Simulation summary

Q: What does PBE give for zinc-blende cadmium monosulfide?
A: The lattice constant a is 5.932 Å.
As measured, it has a = 5.82 Å (zincblende, 300 K).